Calculated properties

Crystal; Symmetry; Case; Functional; Result
InNa₂BS₄; No. 82; -; GGA-PBEsol; hole mass (harmonic mean over directions) 0.565 m_e
Al₄InRu₅; No. 123; -; PET-OMAD-S (machine-learned potential); bulk modulus 198 GPa
CuSnSb2; I-42d; +1.5% biaxial strain in the (001) plane; r²SCAN; "lattice constant a 6.287 Å; lattice constant c 12.06 Å; density 5.933 g/cm³; mean distance to the nearest neighbour 2.615 Å; shortest distance from Sb to its first shell of neighbours 2.535 Å; longest distance from Sb to its first shell of neighbours 2.535 Å"
CH₄N₂Se; No. 26; +3.6% shear strain between [100] and [001]; HISS; electron effective mass 1.64 electron masses